## F/Si(100)-(2×1) with F-Si-Si-F dimers, etch step (*Si)2SiF2 + Cl2(g) → (*Si)SiClF2 + *SiCl (Cl2 breaking the Si-Si back bond; once the site has reacted with 1 F2), 1.18 nm² cell
HSE06-D3(BJ)//r2SCAN+rVV10 with a CCSD(T) cluster correction results
remark: r2SCAN+rVV10 missed its lab check on barriers; a lower path may exist; for an etchant aimed at that atom, though a free one may go elsewhere; the molecule's second half may instead land elsewhere or escape
energy barrier for the reverse reaction: 3.47 eV